At the optB88-vdW level, AgCu₂Al [R3̄m, no. 166] (under 8 GPa) shows a calculated bandgap of 0.00 eV.